Calculated properties

* amorphous C₂₃H₄₂N₁₅Si₂₀ (ρ = 2.361 g/cm³): r2SCAN+rVV10 (remark: a learned potential made the glass) Young's modulus 152 GPa, average coordination number 3.71, bond length averaged over all bonds 1.755 Å, energy of formation -0.282 eV/atom, scalar pressure 9.4 GPa
* amorphous N₇Si₉₃ (ρ = 2.336 g/cm³): r2SCAN+rVV10 (remark: a learned potential made the glass) Young's modulus 121 GPa, bond length averaged over all bonds 2.302 Å, energy of formation 0.142 eV/atom, scalar pressure -0.60 GPa
* amorphous C91H9 at 2.441 g/cm³: r2SCAN+rVV10 (remark: a learned potential made the glass) Young's modulus 331 GPa, average coordination number 3.23, bond length averaged over all bonds 1.460 Å, energy of formation 0.533 eV/atom, scalar pressure 3.6 GPa
* amorphous B₃₄N₅₀Si₁₆ (ρ = 3.116 g/cm³): r2SCAN+rVV10 (remark: a learned potential made the glass) Young's modulus 363 GPa, bond length averaged over all bonds 1.611 Å, energy of formation -0.879 eV/atom, scalar pressure 8.3 GPa
* amorphous C78H22 at 1.854 g/cm³: r2SCAN+rVV10 (remark: a learned potential made the glass) Young's modulus 140 GPa, average coordination number 3.13, bond length averaged over all bonds 1.435 Å, energy of formation 0.348 eV/atom, scalar pressure 1.0 GPa
* amorphous B₄₈C₈H₅N₃₉ (ρ = 3.013 g/cm³): r2SCAN+rVV10 (remark: a learned potential made the glass) Young's modulus 525 GPa, average coordination number 3.81, bond length averaged over all bonds 1.559 Å, energy of formation -0.633 eV/atom, scalar pressure 12 GPa
* amorphous C₇₂H₁₆Si₁₂ (ρ = 2.350 g/cm³): r2SCAN+rVV10 (remark: a learned potential made the glass) Young's modulus 218 GPa, average coordination number 3.39, bond length averaged over all bonds 1.606 Å, energy of formation 0.414 eV/atom, scalar pressure 4.1 GPa
* amorphous C81Si19 at 2.675 g/cm³: r2SCAN+rVV10 (remark: a learned potential made the glass) Young's modulus 282 GPa, average coordination number 3.46, bond length averaged over all bonds 1.651 Å, energy of formation 0.555 eV/atom, scalar pressure 4.6 GPa
* amorphous B₆₀C₃₅N₅ (ρ = 2.503 g/cm³): r2SCAN+rVV10 (remark: a learned potential made the glass) Young's modulus 346 GPa, average coordination number 4.30, bond length averaged over all bonds 1.654 Å, energy of formation 0.211 eV/atom, scalar pressure -0.73 GPa
* amorphous C₆₃H₂₂N₆Si₉ (ρ = 2.760 g/cm³): r2SCAN+rVV10 (remark: a learned potential made the glass) Young's modulus 354 GPa, average coordination number 3.60, bond length averaged over all bonds 1.580 Å, energy of formation 0.264 eV/atom, scalar pressure 18 GPa
* amorphous C95H5 at 3.152 g/cm³: r2SCAN+rVV10 (remark: a learned potential made the glass) Young's modulus 761 GPa, average coordination number 3.76, bond length averaged over all bonds 1.521 Å, energy of formation 0.572 eV/atom, scalar pressure 13 GPa
* amorphous C₅₅H₁₀N₁₅Si₂₀ (ρ = 2.856 g/cm³): r2SCAN+rVV10 (remark: a learned potential made the glass) Young's modulus 302 GPa, average coordination number 3.51, bond length averaged over all bonds 1.639 Å, energy of formation 0.0515 eV/atom, scalar pressure 10 GPa
* amorphous C₉₀N₅Si₅ (ρ = 3.354 g/cm³): r2SCAN+rVV10 (remark: a learned potential made the glass) Young's modulus 775 GPa, average coordination number 3.89, bond length averaged over all bonds 1.572 Å, energy of formation 0.567 eV/atom, scalar pressure 13 GPa
* amorphous C₆₃H₅Si₃₂ (ρ = 2.841 g/cm³): r2SCAN+rVV10 (remark: a learned potential made the glass) Young's modulus 307 GPa, bond length averaged over all bonds 1.795 Å, energy of formation 0.398 eV/atom, scalar pressure 0.75 GPa
* amorphous H₅₀C₃₀Si₁₂O₈ (ρ = 2.108 g/cm³): r2SCAN+rVV10 (remark: a learned potential made the glass) Young's modulus 106 GPa, bond length averaged over all bonds 1.700 Å, energy of formation -0.341 eV/atom, scalar pressure 11 GPa
* amorphous B₅₈C₈H₅N₂₉ (ρ = 2.771 g/cm³): r2SCAN+rVV10 (remark: a learned potential made the glass) Young's modulus 415 GPa, average coordination number 4.12, bond length averaged over all bonds 1.614 Å, energy of formation -0.390 eV/atom, scalar pressure 6.9 GPa